{"formula": "an O vacancy with added 2 H near the interface of amorphous Al2O3 on amorphous SiO2", "case": "2.6 Å into the amorphous Al2O3 from interface 1", "xc": "HISS", "remark": "one site in one model; shallow levels aren't counted; the passivant doesn't stay bonded at the defect; includes a wider rearrangement of the stack", "preferred charge state for a Fermi level at the valence band top of amorphous Al2O3 [e]": 4, "thermodynamically stable charge state for EF at the a-Al2O3 CBM [e]": 0.00}